Simulation summary

Q³ α-cristobalite SiO₂(101) surface (4.9 SiOH nm⁻²), band of the Hf-O stretch of OH bonded to Al and Hf (mixed with the Al-O stretch of OH bonded to Al and Hf; one mode per cell) at the reacting site after the step Hf-O-H* + AlMe3 → Hf-O-AlMe2* + CH4 (earlier: HfCl4 binds at O-H and loses Cl as HCl, then H2O replaces the grafted group's Cl with OH, releasing HCl (three times)), supercell cross-section 1.6 nm² by rev-vdW-DF2 (remark: such values missed their lab check in r2SCAN+rVV10; the product may have lower forms) → harmonic frequency 501 cm⁻¹